{"formula": "BiFe3O6", "sg": "No. 146", "xc": "r2SCAN+U", "calculated least direct gap [eV]": 2.16}
{"formula": "CrSbO3", "sg": "No. 148", "xc": "HSE06 hybrid DFT", "calculated least direct gap [eV]": 4.04}
{"formula": "LiBaBSe3", "sg": "P212121", "xc": "HSEsol", "calculated least direct gap [eV]": 3.74, "density [g/cm³]": 4.62, "energy above competing phases [meV/atom]": 73}
{"formula": "Fe3Ti5O12", "sg": "No. 1", "xc": "r2SCAN+U", "calculated least direct gap [eV]": 0.69}
{"formula": "HgZnGeS4", "sg": "No. 82", "xc": "DFT (PBEsol)", "calculated least direct gap [eV]": 1.69, "calculated band gap with spin-orbit coupling [eV]": 1.67}
{"formula": "lithium arsenide", "sg": "No. 225", "xc": "HSE06 hybrid DFT", "calculated least direct gap [eV]": 3.22}
{"formula": "KLiSb2O6", "sg": "No. 162", "xc": "HSE06 hybrid DFT", "calculated least direct gap [eV]": 5.25, "density [g/cm³]": 4.21}
{"formula": "KPd2O3", "sg": "No. 166", "xc": "HSE06+D3", "calculated least direct gap [eV]": 2.32, "density [g/cm³]": 5.21}
{"formula": "Rh2MoO6", "sg": "No. 136", "xc": "HSE06 hybrid DFT", "calculated least direct gap [eV]": 0.75}
{"formula": "RbK2Cd3Sb3", "sg": "No. 187", "xc": "HSEsol", "calculated least direct gap [eV]": 0.77, "density [g/cm³]": 4.62, "energy above competing phases [meV/atom]": 25}
{"formula": "Cs2AuScBr6", "sg": "No. 139", "xc": "HSE06 hybrid DFT", "calculated least direct gap [eV]": 3.43}
{"formula": "CdHfBr6", "sg": "P-31c", "xc": "HSE06 hybrid DFT", "calculated least direct gap [eV]": 4.02}